{"compound": "silicon-carbon-oxygen-hydrogen glass (39 at.% Si, 35 at.% C, 10 at.% O and 16 at.% H, ρ = 2.355 g/cm³)", "method": "r2SCAN with HSE06's shift", "remark": "a learned potential made the glass; this method failed a lab check: refractive index", "refractive index at 633 nm": 2.197}
{"compound": "amorphous Mg38Al31Si20Na11 oxide", "method": "r2SCAN with HSE06's shift", "remark": "a learned potential made the glass", "theoretical band gap energy by the Tauc method [eV]": 5.29, "refractive index at 633 nm": 1.596}
{"compound": "amorphous Al47Si21Hf19Ti13 oxide", "method": "r2SCAN with HSE06's shift", "remark": "a learned potential made the glass", "theoretical band gap energy by the Tauc method [eV]": 4.42, "refractive index at 633 nm": 1.808}
{"compound": "non-crystalline iron-phosphorus (88 at.% Fe and 12 at.% P)", "method": "DFT-r2SCAN", "remark": "a learned potential made the glass", "ρ [g/cm³]": 7.288, "⟨CN⟩": 12.4, "mean bond length ⟨d⟩ [Å]": 2.575, "ΔE_form [eV per atom]": -0.0144}
{"compound": "amorphous In63Zn32Ga5 oxide", "method": "r2SCAN with HSE06's shift", "remark": "a learned potential made the glass", "refractive index at 633 nm": 2.145}
{"compound": "Si31.7La7.9O30.2N30.2 glass", "method": "r2SCAN+rVV10", "remark": "a learned potential made the glass", "ρ [g/cm³]": 3.620, "modulus of elasticity [GPa]": 121, "average cation CN": 4.56, "mean bond length ⟨d⟩ [Å]": 1.950, "ΔE_form [eV per atom]": -2.13}
{"compound": "Hf19Sc9.3La8.9O57.8N5 glass", "method": "r2SCAN+rVV10", "remark": "a learned potential made the glass", "ρ [g/cm³]": 7.460, "modulus of elasticity [GPa]": 123, "average cation CN": 6.26, "mean bond length ⟨d⟩ [Å]": 2.213, "ΔE_form [eV per atom]": -3.59}
{"compound": "germanium-arsenic-tellurium glass (20 at.% Ge, 16 at.% As and 64 at.% Te)", "method": "r2SCAN+rVV10", "remark": "a learned potential made the glass", "ρ [g/cm³]": 5.386, "modulus of elasticity [GPa]": 20.5, "⟨CN⟩": 2.63, "mean bond length ⟨d⟩ [Å]": 2.665, "ΔE_form [eV per atom]": 0.0763}